DFT results

P4mm BaTiO3(110) on F-43m BAs(110); r2SCAN+rVV10; work of separation W_sep: 1.51 J/m²; shortest interatomic distance across the interface: 1.42 Å; dipole-induced potential shift at the interface: -1.86 eV
Nb(110) on top of CoSi(001); r2SCAN+rVV10; interfacial spacing d: 1.95 Å